When NbCl5 adsorbed on TiN(111) with a full monolayer of NH at the next N lattice sites (molecularly adsorbed at 1.08 per nm²) is calculated with r2SCAN+rVV10 (remark: an idealized termination), the shortest hydrogen bond donated by surface N-H groups, H···Cl distance is 2.54 angstrom and the largest Δr(Nb–Cl) upon adsorption is 0.112 angstrom.
When CoCp(CO)2 adsorbed on Si0.5Ge0.5(100), with OH on each dimer's Si and H on its Ge, on alternate sides of the row (molecularly adsorbed at 0.82 per nm²) is calculated with r2SCAN+rVV10 (remark: one random arrangement of the alloy), the min. d(H···O), H-bond with surface O-H as the donor is 2.05 angstrom, the largest Δr(Co–C) upon adsorption is 0.030 angstrom and the largest Δd(C-C) on adsorption is -0.021 angstrom.
When SiH(NMe2)3 adsorbed on hydroxylated rutile SnO2(110), with 4.7 terminal OH and 4.7 bridging OH per nm² (coverage 0.78 per nm², intact) is calculated with r2SCAN+rVV10 (remark: at best metastable, as a reacted form is lower in r2SCAN+rVV10), the shortest hydrogen bond donated by surface O-H groups, H···N distance is 1.80 angstrom, the largest Δr(Si–N) upon adsorption is 0.039 angstrom and the largest Δr(C–N) upon adsorption is 0.023 angstrom.